At the AM05 level, CrB-type ScSi (space group Cmcm) shows an electronic density of states near the Fermi level (within about 0.4 eV) of 0.533 states/eV per atom.
According to DFT-HSE06, Se-site Cl (Cl_Se) in monoclinic Ga₂SSeTe (space group Cm) (1/6 substitution) has a calculated gap between the highest occupied and lowest unoccupied levels of 0.000 eV.
According to DFT-r2SCAN, tetragonal CaNiO₃ (space group I4/mcm) has an enthalpy of formation of -1.79 eV atom⁻¹.
According to DFT-PBEsol, tetragonal Mg₄RhGa (space group I4/mcm) has an electronic density of states near the Fermi level (within about 0.4 eV) of 0.385 states/eV per atom.
According to HSE12s, CdGaSbTe (space group R3m) has a calculated energy band gap of 0.65 eV.
At the DFT-PBEsol level, orthorhombic CsRbLi₂Br₄ (space group Imm2) shows a ρ_calc of 3.595 g/cm3, a ⟨dNN⟩ of 2.759 Å, an a-axis lattice constant of 4.306 Å, a unit-cell parameter b of 7.502 Å, a lattice constant c of 15.78 Å and a mean Rb–neighbor distance (16 nearest neighbors) of 3.954 Å.
At the OFR2 level, a neutral Au-on-Sc antisite defect (Au_Sc) (8-fold site) in tetragonal Sc₃Pt₂Au (space group P4/mmm) (24-atom supercell) shows an electronic density of states near the Fermi level (within about 0.4 eV) of 0.548 states/eV per atom.
At the DFT-PBEsol level, orthorhombic Cu₂NiO₃ (space group Pmmn) (remark: not the ground state; doubtful) shows an atomic volume of 9.7 Å3/atom.
According to r2SCAN-L, Ir-site Ni (Ni_Ir) in tetragonal SrCaIr₂Si₂ (space group P4mm) (1/8 substitution) (remark: doubtful: it includes the strain energy of another functional's geometry) has a substitution energy E_sub of 0.88 eV.
At the r2SCAN+rVV10+SOC level, a sheet of rhombohedral Li₂TeI₆ (space group R-3) (2L) shows a conduction band minimum below the vacuum level of 4.62 eV.
According to DFT-r2SCAN, the neutral I vacancy (V_I) (site 2 of 2) in trigonal Sn₃Br₂I₄ (space group P-3m1) (36-atom supercell) has a net spin magnetic moment per cell of 1 μ_B and a largest single-site spin moment (m_max) of 0.123 μ_B.
At the DFT-r2SCAN level, a neutral Se-on-Sn antisite defect (Se_Sn) (site 2 of 2) in triclinic Ta₂Sn₃Se₁₀ (space group P-1) (30-atom supercell) shows an electronic density of states near the Fermi level (within about 0.4 eV) of 0.227 states/eV per atom.
At the DFT-PBEsol level, a (001) film of Ti₃In (film thickness ca. 10 Å, Miller–Bravais indices {10-10} in the underlying hexagonal lattice) shows an electronic density of states near the Fermi level (within about 0.2 eV) of 1.131 states/eV per atom.
At the DFT-r2SCAN level, the (001) surface of WSi (space group P4/nmm) (11.2 Å film) shows a ⟨dNN⟩ of 2.540 Å, a film thickness t from the outermost nuclear positions of 9.267 Å and a shortest interatomic distance of 2.522 Å.
At the DFT-r2SCAN level, Sn-site Bi (Bi_Sn) in monoclinic YIn₂SnSe₄ (space group P2/m) (1/4 substitution) shows an electronic density of states near the Fermi level (within about 0.4 eV) of 0.220 states/eV per atom.
At the optB88-vdW level, Hf substituting for Ta in Ti2TaSb (space group P42/mmc) (1 in 8) (remark: doubtful: it includes the strain energy of another functional's geometry) shows a substitution energy E_sub of -0.22 eV.